DFT results

| compound | system | method | remark | result |
|---|---|---|---|---|
| monoclinic (P21/c) ZrO2 with Ca on 3.12% of the cation sites and compensating vacancies on 1.56% of the O sites | stress-free, one quasi-random Zr31CaO63 cell | r²SCAN+rVV10 | - | density 5.708 g/cm³; effective polar phonon frequency 346 cm-1 |
| tetragonal (P42/nmc) Hf0.5Zr0.5O2 with Ga on 6.25% of the cation sites and compensating vacancies on 1.56% of the O sites | clamped to the polar phase's (111) plane at +1% biaxial strain, in its own lowest orientation, one quasi-random Hf15Zr15Ga2O63 cell | r²SCAN+rVV10 | the tetragonal cell is distorted, and is tetragonal only on average | density 8.068 g/cm³; effective polar phonon frequency 231 cm-1 |
| w-Al0.75Sc0.25N:La with La at 16.7% of cation sites | (0001) film, biaxial strain ε = +3%, one quasi-random cation arrangement in an Al28Sc12La8N48 cell | r²SCAN+rVV10 | - | density 4.082 g/cm³; effective polar phonon frequency (perpendicular to c) 458 cm-1; effective polar phonon frequency (along c) 397 cm-1 |
| w-Al0.67Sc0.33N:Y with Y at 16.7% of cation sites | (0001) film, biaxial strain ε = +2%, one quasi-random cation arrangement in an Al24Sc16Y8N48 cell | r²SCAN+rVV10 | - | density 3.760 g/cm³; effective polar phonon frequency (perpendicular to c) 536 cm-1; effective polar phonon frequency (along c) 381 cm-1 |